We ran hybrid DFT (HSE06) on Cu2LuLaO2Se2 (space group P4mm) and found that its calculated largest energy gap near the Fermi level is 2.078 eV and its calculated gap between the highest occupied and lowest unoccupied levels is 2.078 eV.